Simulation summary

monoclinic Cs2Na2MgZnO4 (C2, No. 5) by r2SCAN-L => volume per atom 16.6 Å³/atom